Simulation summary

formula & space group & system & functional & energy relative to the unstrained structure [meV per atom] & average in-plane normal stress (+ tensile, − compressive) [GPa] \\
\hline
rhombohedral Li$_{6}$SbBi & R$\bar{3}$m & -0.5% biaxial strain parallel to (0001) & PET-OMAD-S+D3(BJ) (machine-learned potential) & 0.269 & -0.539 \\